DFT results

Q: What does rev-vdW-DF2//r2SCAN+rVV10 give for the reaction Zr* + 4 F* + 2 Ga(NMe2)3(g) → Zr vacancy + ZrF2(NMe2)2(g) + 2 GaF(NMe2)2(g) at a top Zr atom (originally bonded to 6 F; already out on the surface, 6.4 Å from its lattice site) on fluorinated m-ZrO2(-111), F areal density 18.0 × 10¹⁴ cm⁻² (restructured surface, 1.33 nm² supercell) (remark: r2SCAN+rVV10 missed its lab check on which materials etch; the surface has many rebuilt forms, and lower ones may exist; the surface is metastable, as it has a lower form)?
A: The total reaction energy per atom removed is 2.85 eV.